Calculations on Co substituting for Zn in MgZn3Se4 (space group P-43m) (an ordered alloy) with HSE06 (remark: this method missed its lab check) yield an only stable charge of 0.00 e.